First-principles data

| Compound | Symmetry | Case | Functional | Remark | Result |
|---|---|---|---|---|---|
| Nb2B3 | Cmcm, orthorhombic | - | PBEsol + Boltzmann transport | the same calculation in r2SCAN missed its lab check | electron mean free path at 295 K, as ρλ over the phonon-limited resistivity (along a) 10.0 nm; electron mean free path at 295 K, as ρλ over the phonon-limited resistivity (along b) 9.61 nm; electron mean free path at 295 K, as ρλ over the phonon-limited resistivity (along c) 10.6 nm; current-weighted electron mean free path at 295 K (along a) 11.1 nm; current-weighted electron mean free path at 295 K (along b) 10.5 nm; current-weighted electron mean free path at 295 K (along c) 11.6 nm |
| MgZn2-type CdCu2 | - | - | PBEsol + Boltzmann transport | the same calculation in r2SCAN missed its lab check | electron mean free path at 295 K, as ρλ over the phonon-limited resistivity (along a) 14.1 nm; electron mean free path at 295 K, as ρλ over the phonon-limited resistivity (along c) 13.2 nm; current-weighted electron mean free path at 295 K (along a) 16.0 nm; current-weighted electron mean free path at 295 K (along c) 14.2 nm |
| SnCu3 | P63/mmc, hexagonal | - | r2SCAN + Boltzmann transport | this method missed its lab check | electron mean free path at 295 K, as ρλ over the phonon-limited resistivity (along a) 13.1 nm; electron mean free path at 295 K, as ρλ over the phonon-limited resistivity (along c) 15.5 nm; current-weighted electron mean free path at 295 K (along a) 13.7 nm; current-weighted electron mean free path at 295 K (along c) 16.5 nm |
| Cu2LiSi | Fm-3m, cubic | - | RPBE + Boltzmann transport | the same calculation in r2SCAN missed its lab check | electron mean free path at 295 K, as ρλ over the phonon-limited resistivity 15.8 nm; current-weighted electron mean free path at 295 K 17.1 nm |
| PtPb | P63/mmc | - | RPBE + Boltzmann transport | the same calculation in r2SCAN missed its lab check | electron mean free path at 295 K, as ρλ over the phonon-limited resistivity (along a) 5.38 nm; electron mean free path at 295 K, as ρλ over the phonon-limited resistivity (along c) 4.06 nm; current-weighted electron mean free path at 295 K (along a) 6.07 nm; current-weighted electron mean free path at 295 K (along c) 5.43 nm |
| beta′-AgMg | - | - | RPBE + Boltzmann transport | the same calculation in r2SCAN missed its lab check | electron mean free path at 295 K, as ρλ over the phonon-limited resistivity 24.1 nm; current-weighted electron mean free path at 295 K 25.1 nm |
| In3Pd2 | P-3m1, trigonal | - | RPBE + Boltzmann transport | the same calculation in r2SCAN missed its lab check | electron mean free path at 295 K, as ρλ over the phonon-limited resistivity (along a) 12.2 nm; electron mean free path at 295 K, as ρλ over the phonon-limited resistivity (along c) 11.3 nm; current-weighted electron mean free path at 295 K (along a) 13.2 nm; current-weighted electron mean free path at 295 K (along c) 11.8 nm |
| Ni3Sn | Pmmn | with the a axis shorter than b | r2SCAN + SOC + Boltzmann transport | the same calculation in r2SCAN missed its lab check | electron mean free path at 295 K, as ρλ over the phonon-limited resistivity (along a) 12.5 nm; electron mean free path at 295 K, as ρλ over the phonon-limited resistivity (along b) 13.5 nm; electron mean free path at 295 K, as ρλ over the phonon-limited resistivity (along c) 12.5 nm; current-weighted electron mean free path at 295 K (along a) 13.4 nm; current-weighted electron mean free path at 295 K (along b) 14.1 nm; current-weighted electron mean free path at 295 K (along c) 13.4 nm |
| PdY | Cmcm, orthorhombic | - | PBEsol + Boltzmann transport | the same calculation in r2SCAN missed its lab check | electron mean free path at 295 K, as ρλ over the phonon-limited resistivity (along a) 8.39 nm; electron mean free path at 295 K, as ρλ over the phonon-limited resistivity (along b) 8.81 nm; electron mean free path at 295 K, as ρλ over the phonon-limited resistivity (along c) 8.54 nm; current-weighted electron mean free path at 295 K (along a) 9.12 nm; current-weighted electron mean free path at 295 K (along b) 9.13 nm; current-weighted electron mean free path at 295 K (along c) 9.05 nm |
| A15 trimolybdenum silicide | Pm-3n, cubic | - | r2SCAN + Boltzmann transport | this method missed its lab check | electron mean free path at 295 K, as ρλ over the phonon-limited resistivity 7.38 nm; current-weighted electron mean free path at 295 K 7.68 nm |
| WC-type tantalum nitride | - | - | RPBE + Boltzmann transport | the same calculation in r2SCAN missed its lab check | electron mean free path at 295 K, as ρλ over the phonon-limited resistivity (along a) 60.8 nm; electron mean free path at 295 K, as ρλ over the phonon-limited resistivity (along c) 72.3 nm; current-weighted electron mean free path at 295 K (along a) 82.4 nm; current-weighted electron mean free path at 295 K (along c) 90.8 nm |
| Co2YB2 | I4/mmm, tetragonal | - | RPBE + Boltzmann transport | the same calculation in r2SCAN missed its lab check | electron mean free path at 295 K, as ρλ over the phonon-limited resistivity (along a) 12.0 nm; electron mean free path at 295 K, as ρλ over the phonon-limited resistivity (along c) 10.5 nm; current-weighted electron mean free path at 295 K (along a) 12.4 nm; current-weighted electron mean free path at 295 K (along c) 11.2 nm |
| Cu3Au-type Ir3V | - | - | PBEsol + Boltzmann transport | the same calculation in r2SCAN missed its lab check | electron mean free path at 295 K, as ρλ over the phonon-limited resistivity 9.24 nm; current-weighted electron mean free path at 295 K 10.9 nm |
| InCd3 | Pm-3m, cubic | - | RPBE + Boltzmann transport | the same calculation in r2SCAN missed its lab check; the lattice has imaginary phonons at 295 K in one or more functionals | electron mean free path at 295 K, as ρλ over the phonon-limited resistivity 6.73 nm; current-weighted electron mean free path at 295 K 7.00 nm |
| CsCl-type GaRu | - | - | r2SCAN + Boltzmann transport | this method missed its lab check | electron mean free path at 295 K, as ρλ over the phonon-limited resistivity 5.68 nm; current-weighted electron mean free path at 295 K 6.12 nm |
| AlAg2Li | Fm-3m, cubic | - | r2SCAN + Boltzmann transport | this method missed its lab check | electron mean free path at 295 K, as ρλ over the phonon-limited resistivity 18.6 nm; current-weighted electron mean free path at 295 K 19.3 nm |